r²SCAN on HSE06 geometries gives the (Si_Hf–C_O) defect complex in ferroelectric orthorhombic HfO2 (charge -1, spin 1/2, on the O site with 4 Hf at a mean 2.18 Å, about C1 symmetry, nucleus: O with 3 Hf at 2.03 to 2.10 Å, 2.48 Å from the atom with the most spin) (remark: this charge is never the stable one; the electron may be partly the host's own) an e²qQ/h for ¹⁷O of -0.86 MHz and a net spin within the atom's Voronoi cell of 0.068 electrons.

DD-PBE0 on HSE06 geometries gives the (Nb_Zr–Ga_Zr) defect complex in m-O2Zr (charge +1, spin 1/2, about C1 symmetry, nucleus: Nb with 7 O at 1.93 to 2.31 Å, part of the defect, 4.1 Å from the atom with the most spin) (remark: a lower, rearranged state exists) a net spin within the atom's Voronoi cell of -0.001 electrons.